According to RPBE on r²SCAN+rVV10 geometries, a shorted capacitor of polar (Pca21) Hf0.5Zr0.5O2 (001) between W(110) electrodes (8 cation planes thick, ordered alloy, bcc W strained to fit the film, single domain, polarization counted from cubic fluorite, with Ga in place of all the outermost cations and 1/2 O removed for each outermost cation at its top interface, at the top electrode) (remark: the same calculation in r2SCAN+rVV10 missed its lab check; an interface reacted; includes any change in the interface's bonding) has a change in electron Schottky barrier height on polarization reversal (P away from minus toward the electrode) of 0.94 eV.

According to spin-polarized r²SCAN+rVV10 on geometries relaxed without spin, the TiN/o-HfO2/TiN stack in short circuit ((001)-oriented Pca2_1 film, Ti-terminated (111) electrodes) (8 cation planes thick, rock-salt TiN strained to fit the film, abrupt single-domain model, polarization counted from cubic fluorite, with 1/2 O removed and 1/2 F added for each outermost cation at its top interface, at the top electrode) (remark: the same calculation in r2SCAN+rVV10 missed its lab check; includes any change in the interface's bonding) has a change in electron Schottky barrier height on polarization reversal (P away from minus toward the electrode) of 0.37 eV.